When the LiGa₂Al (110) surface (P4/mmm, tetragonal) is calculated with DFT-r2SCAN, the WF is 4.01 eV.

When WC-type TaAs is calculated with DFT-r2SCAN, the formation energy from the elements is -0.64 eV/atom.

We ran DFT-r2SCAN on Sc₄Hf₃O₁₂ (P1̄, triclinic) and found that its ion-clamped dielectric constant is 4.47, its lowest Γ-point optical vibrational wavenumber is 84 cm⁻¹, its highest Γ-point phonon frequency including LO–TO splitting is 764 cm⁻¹, its average frequency ω_avg of the polar lattice vibrations is 185 cm⁻¹ and its smallest principal static dielectric constant is 22.7.

We ran G0W0 with spin-orbit coupling on Ca2OBr2 (Pnma) and found that its theoretical electronic band gap is 6.19 eV.

We ran r2SCAN+U on ZnNi₁₇O₁₈(SeO₃)₂ (R3̄m, rhombohedral) and found that its theoretical electronic band gap is 1.65 eV.

We ran r2SCAN-L on Be₄P₂S (I4̄m2, tetragonal) (element: P) and found that its site-averaged ³¹P magnetic shielding σ_iso is 759 ppm and its spread of ³¹P isotropic shieldings across sites is 0 ppm.

As measured, TiO2 (P42/mnm) has an electronic permittivity of 7 (rutile). When rutile TiO₂ (P4₂/mnm, tetragonal) is calculated with DFT-r2SCAN, the ion-clamped dielectric constant is 7.00, the lowest Γ-point optical vibrational wavenumber is 75 cm⁻¹ and the highest Γ-point phonon frequency including LO–TO splitting is 811 cm⁻¹.

We ran DFT-HSE06 on Sr₄La₄Al₆WSiO₂₄ (P4mm, tetragonal) and found that its maximum phonon frequency ω_max at Γ (HSE06, no NAC) is 939 cm⁻¹, its HSE06 differential Raman cross section per unit volume of the most intense peak above 50 cm⁻¹ is 207.8 10⁻⁹ per cm and steradian, its sum of HSE06 scattering efficiencies of all Raman peaks above 50 cm⁻¹ excluding longitudinal optical phonons is 350.2 10⁻⁹ per cm and steradian, its fraction of the total integrated Raman intensity in the strongest peak (HSE06) is 59 % and its ω of the strongest Raman mode in HSE06 is 939 cm⁻¹.

In experiments on TiCl2 (P-3m1), the density is 3.13 g/cm³ (298 K, printed as relative density). When TiCl2 (P63/mmc) is calculated with HSE06+D3, the theoretical smallest valence-to-conduction band separation at the same k-point is 1.52 eV, the density ρ is 3.34 g/cm^3 and the ΔE vs. competing phases is 82 meV/atom.

We ran DFT-r2SCAN on Sc₂Si₂Se (P6̄m2, hexagonal) (spin-orbit: if heavy) and found that its minimum over directions of the phonon-limited resistivity ρ at 300 K (r2SCAN, with SOC correction if any) is 14.16 micro-ohm cm, its ρ_max/ρ_min over directions (r2SCAN, SOC-corrected where applicable) is 7.92, its resistivity due to phonon scattering at 77 K, calculated with Ziman's formula is 2.27 micro-ohm cm, its d ln ρe-ph/dT at T = 300 K (r2SCAN, SOC-corrected where applicable) is 0.399 % per K, its Drude relaxation time at 300 K (r2SCAN, with any spin-orbit correction) is 17.3 fs and its bare plasma frequency from the r2SCAN functional, after any correction for spin-orbit effects is 3.77 eV.

We ran HSE06+D3 on LiAlP₂Se₆ (P3̄1c, trigonal) and found that its theoretical smallest valence-to-conduction band separation at the same k-point is 2.88 eV, its density ρ is 4.40 g/cm^3 and its ΔE vs. competing phases is -73 meV/atom.

We ran DFT-r2SCAN on the Ac₂O₃ (112) surface (Cmcm, orthorhombic) and found that its surface energy per unit area is 0.80 J m⁻².

When Gd2ZrO5 (Cmcm) is calculated with r2SCAN, with HSE06's ε∞, the static dielectric constant ε0 is 12.9.

When the TiSnF₆ (100) surface (C2, monoclinic) is calculated with DFT-PBEsol, the surface energy per unit area is 0.15 J m⁻².

We ran DFT-r2SCAN on the B1 LaN (100) surface and found that its ionization energy is 2.98 eV.

We ran DFT-r2SCAN on the MgAl₂Si₄C₆ (0001) surface (P3̄m1, trigonal) and found that its surface energy per unit area is 1.06 J m⁻².

When Tl₂PbVO₄ (P2₁/m, monoclinic) is calculated with r2SCAN+U, the formation energy from the elements is -1.56 eV/atom.

We ran DFT-r2SCAN on the In₁₆O₁₇ (100) surface (I4̄m2, tetragonal) and found that its surface energy per unit area is 0.78 J m⁻².

When NaBC₅ (P6̄m2, hexagonal) is calculated with G₀W₀@r2SCAN, the electron complexity factor (G0W0) is 4.7, the minimum eigenvalue of the G0W0 electron effective mass tensor is 0.11 m_0, the G₀W₀ conduction-band effective mass in the heavy-mass direction is 1.96 m_0, the assured electron Fermi-surface complexity factor Nv*K* at the G₀W₀ level is 4.7 and the assured m*_DOS,e (G₀W₀) is 0.44 m_0.

When Sc2CuN (P4/nmm) is calculated with DFT-r2SCAN (remark: the magnetic order is undecided), the maximum local magnetic moment is 0.29 μ_B, the μ0M is 0.05 T, the modulus of the electron spin polarization P(EF) is 42 % and the energetic preference for ferromagnetism over the lowest-lying alternative ordering is 0.0 meV per magnetic atom.

We ran Boltzmann equation in the hybrid HSE06 on LiWOF4 (P4/n) (temperature: 300) (remark: without scattering by spins) and found that its mean phonon thermal conductivity at 300 K from Boltzmann transport with the HSE06 hybrid functional is 1.49 W/m·K, its HSE06 Boltzmann-transport lattice thermal conductivity κl along the poorest-conducting direction at 300 K is 0.92 W/m·K and its max-to-min anisotropy ratio of the phonon thermal conductivity at 300 K from HSE06 BTE calculations is 2.88.

We ran DFT-r2SCAN on the modified-fluorite RuO₂ (221) surface and found that its surface energy per unit area is 1.71 J m⁻².

When Zn₂AuAlTe₄ (I4̄2m, tetragonal) is calculated with DFT-HSE06, the theoretical smallest valence-to-conduction band separation at the same k-point is 1.67 eV.

When Ti₄TaN₄ (I4/m, tetragonal) is calculated with DFT-r2SCAN, the V/N is 10.6 Å^3/atom.

When Ti2O2N (C2/m) is calculated with DFT-r2SCAN, the shear modulus μ is 106 GPa and the E is 272 GPa.

When ordered Mg₀.₅Cd₀.₅Te₀.₇₅Se₀.₂₅ (C2, monoclinic) is calculated with phonons at Γ and the response to a field (r2SCAN+rVV10), the ε_static as supplied to AMSET is 8.6 and the effective polar phonon frequency in energy units is 25 meV.

We ran DFT-r2SCAN on the alpha-VIr (110) surface and found that its WF is 4.57 eV.

We ran strained cells' stresses (r2SCAN) on Rb2Na2Sn2Sb2BrCl (R3m) (temperature: 600, bands: hse06, carriers: electrons, doping: 19) and found that its longitudinal elastic modulus (AMSET input) is 39 GPa.

We ran r2SCANh on MgInGaSnN₄ (Pc, monoclinic) (remark: without LO-TO splitting) and found that its highest-frequency Γ mode without LO–TO splitting is 680 cm⁻¹.

We ran r2SCAN+rVV10 on the ZnBe₄Te₅ (112̄3) surface (R3m, rhombohedral) and found that its surface energy per unit area is 0.64 J m⁻².

We ran SCAN on BaIr₂Sn₂ (P4/nmm, tetragonal) and found that its V/N is 22.7 Å^3/atom.

We ran r2SCAN+rVV10 on ThGe₄S₆ (P1̄, triclinic) and found that its theoretical electronic band gap is 1.66 eV.